•O=Al2 center near the interface of a-Al2O3 with single-layer WSe2, 1.5 Å into the a-Al2O3 from interface 1 by HISS (remark: one site in one model; one charge is only metastable; includes a wider rearrangement of the stack; the same calculation in HSE06 missed its lab check) -> transition level above valence band of monolayer WSe2 (0/-1) -0.29 eV
near-interface hydrogen interstitial in a-HfO2/ML-WSe2, d = 4.0 Å from interface 1 into a-HfO2, bonding: 1 O (q = +1), 2 Hf (q = -1) by TASK (remark: one site in one model; the same calculation in HSE06 missed its lab check) -> transition level above valence band of monolayer WSe2 (+1/-1) 0.92 eV